- rhombohedral CuAgRhI6 (R3, No. 146): DFT (LDA) (remark: doubtful: it includes the strain energy of another functional's geometry) energy of mixing from Cu2RhI6 and Ag2RhI6 in the R-3 structure 3.481 meV/atom